First-principles data

Sr$_2$HgB$_2$O$_6$ in R$\bar{3}$m, rhombohedral was studied in mBJ (remark: doubtful), where its hole mass (harmonic mean over directions) equals 1.500 m_e.

Within GGA-PBEsol, InGa$_3$Al$_2$N$_6$ in Cm, monoclinic (+2% biaxial strain in the (001) plane, other dimensions held) (remark: doubtful) is found to have a hole mass (harmonic mean over directions) of 0.556 m_e.

berlinite AlPO4 in P3121 was studied in GGA-PBE (remark: doubtful), where its hole mass (harmonic mean over directions) equals 3.939 m_e.

MnPS$_3$ in C2/m, monoclinic was studied in LDA (remark: doubtful), where its hole mass (harmonic mean over directions) equals 1.026 m_e.

Within revPBE+D3(BJ), SnO in Pmn2$_1$, orthorhombic (+2% uniaxial strain along [001]) (remark: doubtful: it relaxed to a cell whose proportions differ from the given one's by over 8%) is found to have a hole mass (harmonic mean over directions) of 1.096 m_e, an energy relative to the unstrained cell of 0.718 meV/atom and a uniaxial stress, positive in tension of 0.650 GPa.

Within r²SCAN, Li$_5$AsO in F$\bar{4}$3m, cubic is found to have a hole mass (harmonic mean over directions) of 0.345 m_e.

ordered Cd$_{0.5}$Zn$_{0.5}$WO$_4$ in P2, monoclinic was studied in vdW-DF-cx (remark: doubtful), where its hole mass (harmonic mean over directions) equals 1.099 m_e.

Y$_2$HfSiO$_7$ in Cm, monoclinic was studied in r²SCAN (remark: doubtful), where its hole mass (harmonic mean over directions) equals 4.397 m_e.

ordered MoSe$_{0.25}$Te$_{1.75}$ in P3m1, trigonal (+1.5% biaxial strain in the (0001) plane, other dimensions held) was studied in rev-vdW-DF2 (remark: doubtful: the gap is so narrow that the bands may be inverted), where its hole mass (harmonic mean over directions) equals 1.305 m_e.

SrPbAsBr in Pmm2, orthorhombic was studied in PBE+D3 (remark: doubtful: the gap is so narrow that the bands may be inverted), where its hole mass (harmonic mean over directions) equals 0.893 m_e.

ScGaAlN$_3$ in I4mm, tetragonal (-1% biaxial strain in the (001) plane) was studied in GGA-PBEsol, where its hole mass (harmonic mean over directions) equals 0.295 m_e, its energy relative to the unstrained cell equals 2.391 meV/atom and its mean in-plane stress, positive in tension equals -3.825 GPa.

Within r²SCAN, Ga$_5$AlN$_6$ in R3, rhombohedral (-1% uniaxial strain along [0001]) is found to have a hole mass (harmonic mean over directions) of 0.502 m_e, an energy relative to the unstrained cell of 1.310 meV/atom and a uniaxial stress, positive in tension of -3.583 GPa.

A nanosheet of ordered W$_{0.5}$Mo$_{0.5}$Te$_2$ (+1.2% biaxial strain in its plane) was studied in GGA-PBE, where its hole mass (harmonic mean over directions) equals 0.496 m_e, its energy relative to the unstrained cell equals 3.531 meV/atom and its mean in-plane stress, positive in tension equals 1.223 N/m.

Within GGA-PBEsol, Sr$_3$VMnO$_8$ in R3m, rhombohedral (+3% biaxial strain in the (0001) plane) (remark: doubtful) is found to have a hole mass (harmonic mean over directions) of 3.709 m_e.

BiSbBr in Cm, monoclinic was studied in r²SCAN+D3(BJ) (remark: doubtful: the gap is so narrow that the bands may be inverted), where its hole mass (harmonic mean over directions) equals 0.435 m_e.

Within GGA-PBEsol, K$_2$Zn$_6$O$_7$ in P4$_2$/mnm, tetragonal (+1.5% biaxial strain in the (100) plane, other dimensions held) (remark: doubtful) is found to have a hole mass (harmonic mean over directions) of 1.083 m_e.